DFT results

PBEsol gives SnGe$_2$SiS$_8$ (P$\bar{4}$) a median optical excitation energy of 5.339 eV.

r²SCAN gives BaCu$_2$Se$_2$ (Pnma) a median optical excitation energy of 4.291 eV.

PBEsol gives Ag$_2$AsOF$_5$ (Imm2) ((001) in-plane biaxial strain of +1%) a median optical excitation energy of 9.091 eV, an elastic strain energy of 0.416 meV per atom and an average of the two in-plane principal stresses (tension taken as positive) of 0.713 GPa.

WC gives YScCu$_2$Te$_4$ (P2/m) a median optical excitation energy of 2.767 eV.

r²SCAN predicts that CsMg$_4$N$_2$As (P4/mmm) has a median optical excitation energy of 4.892 eV.

r²SCAN+D4 gives InGa6P4Sb3 (Cm) (+1.5% uniaxial strain along [010]) a median optical excitation energy of 3.791 eV.

HSE06+BSE gives BTe (Fmm2) a median optical excitation energy of 4.679 eV.

r²SCAN+D3(BJ) predicts that C$_2$H$_3$AuClN (P2$_1$/m) has a median optical excitation energy of 8.511 eV.

PBEsol gives Ba$_3$ZnSe$_4$ (R$\bar{3}$c) (+1.6% [0001] uniaxial strain, lateral dimensions fixed) a median optical excitation energy of 5.174 eV, an elastic strain energy of 1.430 meV per atom and a uniaxial stress σ (positive in tension) of 1.003 GPa.

PBEsol gives TiGeO$_4$ (C2/m) (C2/m atomic arrangement with 75% mixed pairs) a median optical excitation energy of 6.729 eV and an energy relative to the C2/m ordering with 25% unlike pairs of -7.719 meV per atom.

r²SCAN+D3(BJ) gives H4GeNBr3 (R3) (on the lattice of H4GeNCl3) a median optical excitation energy of 5.177 eV.

PBEsol gives chalcopyrite magnesium germanium diphosphide a median optical excitation energy of 4.096 eV.

r²SCAN gives LiAlSe2 (Fdd2) a median optical excitation energy of 6.743 eV.

r²SCAN gives inverse perovskite Sr$_3$GeO (Pnma) a median optical excitation energy of 2.575 eV.

r²SCAN gives tetragonal calcium wolframate (sheared by +6.75% between the [110] and [001] axes) a median optical excitation energy of 8.781 eV, an elastic strain energy of 6.284 meV per atom and a shear stress of 2.235 GPa.

PBEsol gives NaBrF$_2$ (R$\bar{3}$m) ((0001) in-plane biaxial strain of -1.2%) a median optical excitation energy of 7.806 eV, an elastic strain energy of 1.089 meV per atom and an average of the two in-plane principal stresses (tension taken as positive) of -0.504 GPa.

PBEsol predicts that HfZrGe$_2$O$_8$ (P$\bar{4}$2m) has a median optical excitation energy of 7.567 eV.

rev-vdW-DF2 gives Ta$_3$SBr$_7$ (Cm) (uniaxial strain ε = +3% along [010]) a median optical excitation energy of 4.357 eV, an elastic strain energy of 6.099 meV per atom and a uniaxial stress σ (positive in tension) of 2.611 GPa.

TASK predicts that ordered Al$_{0.75}$Ga$_{0.25}$N (Pm$\bar{3}$m) has a median optical excitation energy of 10.99 eV.

PBE0-1/3 gives AgSbO$_2$ (Pma2) a median optical excitation energy of 7.808 eV.

r²SCAN gives Ca$_2$AlTaO$_6$ (Fm$\bar{3}$m) a median optical excitation energy of 8.680 eV.

r²SCAN gives columbite-type tin(IV) oxide (+2.4% [001] uniaxial strain, lateral dimensions fixed) a median optical excitation energy of 9.193 eV, an elastic strain energy of 6.530 meV per atom and a uniaxial stress σ (positive in tension) of 7.758 GPa.

PBEsol gives MgB$_2$GeO$_6$ (R$\bar{3}$) (under 8 GPa pressure) a median optical excitation energy of 11.83 eV.

HSE06+BSE gives Cs$_2$AlH$_4$F (P4/mmm) a median optical excitation energy of 6.846 eV.

M06 predicts that CdPb$_3$SSe$_3$ (Amm2) (Amm2 ordering) has a median optical excitation energy of 3.974 eV.

PBEsol predicts that Sr$_2$Ca$_2$AsBiO (I4mm) ((110) in-plane biaxial strain of -3%) has a median optical excitation energy of 3.498 eV, an elastic strain energy of 18.67 meV per atom and an average of the two in-plane principal stresses (tension taken as positive) of -3.964 GPa.

r²SCAN predicts that BaAg2SiS3Se (P1) has a median optical excitation energy of 6.001 eV.

PBEsol predicts that Cs2AlGaC4O12 (P-1) has a median optical excitation energy of 12.01 eV.

mBJ gives magnesium boronitride (P4/mmm) ((001) in-plane biaxial strain of +2%) a median optical excitation energy of 8.748 eV.

TASK predicts that PtS$_2$O$_8$ (C2/m) has a median optical excitation energy of 6.959 eV.

r²SCAN gives Na2HF (P4/mmm) a median optical excitation energy of 8.412 eV.

r²SCAN predicts that BeZn$_2$Te$_3$ (Cmc2$_1$) has a median optical excitation energy of 5.087 eV.